Simulation summary

the reaction N2H4* → 2 NH2* on Mo(110) precovered with 7.1 NH per nm² (1.12 nm² cell) was studied in r2SCAN+rVV10//rev-vdW-DF2 (remark: the same calculation in rev-vdW-DF2 missed its lab check on clean surfaces' barriers; the layer has a lower arrangement that the search missed; the search may have missed a lower arrangement of the layer; any barrier to entering the layer is left out), where its energy of the transition state relative to the gas-phase reactant equals -0.70 eV.